Computed values

PBEsol gives In3Ga4P6As (space group R3m) (+1.5% biaxial strain in the (0001) plane) a calculated minimum direct band gap of 0.558 eV.
HSE06 predicts that B4P2AsSb (space group P-4m2) has a calculated E_gap of 1.32 eV.
PBEsol gives YCuSnSe₂S (space group Cc) ((100) plane strained biaxially by +2.4%, remaining dimensions unchanged) (remark: doubtful) a ⟨ε∞⟩ of 10.88 and a polarization-averaged long-wavelength refractive index of 3.298.
PBEsol predicts that Sr₂PtAgN (space group P4/mmm) has a ρ(300 K) of 10.1 μΩ cm.
r2SCAN predicts that Bi₂Te₂O₇ (space group C2/m) (+1% [100] uniaxial strain) has a strain-induced change in total energy of 0.522 meV per atom and a uniaxial stress σ (positive in tension) of 1.007 GPa.
HSE12 predicts that In₅As₃S₂O (space group Pmm2) has an atomic volume of 28.0 Å^3/atom.
EAM (force field) predicts that alpha-Ti ((101̄0) biaxial strain, ε = +2.4%) (remark: without LO-TO splitting) has a highest optical phonon frequency at Γ of 290 1/cm.
LDA predicts that Zr₃Au₂Cd (space group P4/mmm) has a near-Fermi-level density of states (DOS, window half-width ≈ 0.2 eV) of 0.859 states/eV per atom.
GFN1-xTB (tight binding) predicts that 2H-WS₂ (+2% [112̄0] uniaxial strain) (remark: doubtful: it relaxed to a cell whose proportions differ from the given one's by over 8%) has a strain-induced change in total energy of 3.907 meV per atom and a uniaxial stress σ (positive in tension) of 3.594 GPa.
HISS gives AlNb₂W₃ (space group P4/mmm) a B0 of 246 GPa.
HSE06+D3(BJ) predicts that Ti₃Sn₂S₅Se₅ (space group P3m1) (at a pressure of 6 GPa) has a calculated E_gap of 0.00 eV.
PET-OMat-S (machine-learned potential) predicts that MgZn3Se4 (space group P-43m) has an atomic volume of 24.4 Å^3/atom.